With MS2, we obtain for WC [P6₃/mmc] (cell parameters taken from WN) a N(E) within ~0.2 eV of E_F of 0.276 states/eV per atom.

Calculations on Ni₂LaGe [Cmcm] (biaxially strained by +0.8% in the (001) plane) with HSE06 yield a N(E) within ~0.2 eV of E_F of 0.525 states/eV per atom.

Calculations on In₃Pd₂ [P-3m1] (biaxially strained by -1.2% in the (0001) plane) with PBEsol yield a N(E) within ~0.2 eV of E_F of 0.277 states/eV per atom and a mean biaxial stress (tension positive) of -2.490 GPa.

With HISS, we obtain for 1T-TiTe2 [P-3m1] (-1% uniaxial strain along [11-20]) a N(E) within ~0.2 eV of E_F of 0.245 states/eV per atom and a Fermi velocity averaged over the Fermi surface of 4.700 10⁵ m/s.

With BEEF-vdW, we obtain for Ba3CaLa2N4 [Pm] (at 1.5 GPa) a N(E) within ~0.2 eV of E_F of 0.344 states/eV per atom.

Calculations on Ta2RuPt [Cmmm] (+1.6% uniaxial strain along [001], other dimensions held) with PBEsol yield a N(E) within ~0.2 eV of E_F of 0.551 states/eV per atom, an E_strained − E_unstrained of 3.946 meV atom⁻¹ and a uniaxial normal stress (compression negative) of 5.360 GPa.

With PBEsol, we obtain for Pb2SiC [R3m] a N(E) within ~0.2 eV of E_F of 0.319 states/eV per atom.

Calculations on Cu₃Mo₄ [Fmmm] with BEEF-vdW yield a N(E) within ~0.2 eV of E_F of 0.646 states/eV per atom.

Calculations on Sn₂NiCu₄Ag [Pm] with r²SCAN yield a N(E) within ~0.2 eV of E_F of 0.366 states/eV per atom.

Calculations on MoTiNb₂ [P4/mmm] (uniaxially strained by +1% along [001], zero transverse strain) with r²SCAN yield a N(E) within ~0.2 eV of E_F of 1.269 states/eV per atom, a Fermi velocity averaged over the Fermi surface of 3.959 10⁵ m/s, an E_strained − E_unstrained of 0.655 meV atom⁻¹ and a uniaxial normal stress (compression negative) of 2.283 GPa.

Calculations on PdNbNO [P4/nmm] with BEEF-vdW yield a N(E) within ~0.2 eV of E_F of 0.559 states/eV per atom.

Calculations on CrS [P63/mmc] with PBEsol yield a N(E) within ~0.2 eV of E_F of 0.717 states/eV per atom, a Fermi velocity averaged over the Fermi surface of 2.889 10⁵ m/s, a max. atomic spin moment m_s of 2.326 Bohr magnetons, a MAE (positive for easy axis) of -0.033 meV atom⁻¹, a magneto-crystalline anisotropy energy (MAE) per volume (positive values favour an easy axis) of -0.395 MJ/m³ and an atomic orbital magnetic moment (most magnetic element) of -0.018 Bohr magnetons. When CrS (monoclinic, C2/c) is measured, the ordered moment is 3.4 μB (for Cr, neutron diffraction).

Calculations on Fe3Co4 [I4/mmm] with MVS yield a N(E) within ~0.2 eV of E_F of 0.554 states/eV per atom, a spin polarization P close to the Fermi level of -54.32 % and a max. atomic spin moment m_s of 2.973 Bohr magnetons.

With PBEsol, we obtain for PdCo₄Mn [P3m1] (remark: doubtful) a N(E) within ~0.2 eV of E_F of 1.136 states/eV per atom, a spin polarization P close to the Fermi level of -14.60 %, a max. atomic spin moment m_s of 1.674 Bohr magnetons, a MAE (positive for easy axis) of 0.007 meV atom⁻¹, a magneto-crystalline anisotropy energy (MAE) per volume (positive values favour an easy axis) of 0.105 MJ/m³ and an atomic orbital magnetic moment (most magnetic element) of 0.069 Bohr magnetons.

With r²SCAN, we obtain for Ni₂Pt₂Co₃Fe₃ [P4mm] a N(E) within ~0.2 eV of E_F of 0.611 states/eV per atom, a spin polarization P close to the Fermi level of -55.99 % and a max. atomic spin moment m_s of 3.021 Bohr magnetons.

Calculations on InPbAsSe [R3m] (cell parameters taken from CdInAsSe) with LAK yield a N(E) within ~0.2 eV of E_F of 0.099 states/eV per atom.

With r²SCAN+SOC, we obtain for Ag₂Y₃La [P4/mmm] (under uniaxial strain of +2.4% in the [110] direction) a N(E) within ~0.2 eV of E_F of 1.045 states/eV per atom, an E_strained − E_unstrained of 2.895 meV atom⁻¹ and a uniaxial normal stress (compression negative) of 1.373 GPa.

Calculations on Co₂Pt₃Mo₃ [Pmm2] (cell parameters taken from Mo₃Ru₃Co₂) with r²SCAN yield a N(E) within ~0.2 eV of E_F of 0.750 states/eV per atom, a spin polarization P close to the Fermi level of -14.20 % and a max. atomic spin moment m_s of 1.704 Bohr magnetons.

With mBEEF, we obtain for Ni₃Cu₃Mo₂ [P-6m2] (sheared by +2.4% between the [0001] and [11-20] axes) a N(E) within ~0.2 eV of E_F of 1.235 states/eV per atom.

With MGGAC, we obtain for Mn4GaZn [Cmmm] (on the lattice of Mn4GaAl) a N(E) within ~0.2 eV of E_F of 0.983 states/eV per atom.

Calculations on Mg2Ir4InGe3 [P-4m2] with PBEsol (remark: doubtful) yield a N(E) within ~0.2 eV of E_F of 0.311 states/eV per atom.

Calculations on CuIrMoW [Pmm2] with PBEsol yield a N(E) within ~0.2 eV of E_F of 0.671 states/eV per atom and a Fermi velocity averaged over the Fermi surface of 4.089 10⁵ m/s.

With PBEsol, we obtain for Ge₂HgS₂Te [P-3m1] (pressurized to 1.5 GPa) a N(E) within ~0.2 eV of E_F of 0.182 states/eV per atom.

With AM05, we obtain for Sr2Ti2P2OF2 [I4/mmm] a N(E) within ~0.2 eV of E_F of 0.421 states/eV per atom.